Simulation summary

P-doped Σ13 (320)[001] symmetric tilt GB in fcc Cu, solute coverage 1.45 atoms/nm² / r2SCAN (remark: this method missed its lab check) / ΔE_seg of the lowest-energy segregation site vs. the most stable bulk Cu site (negative = favourable): -0.80 eV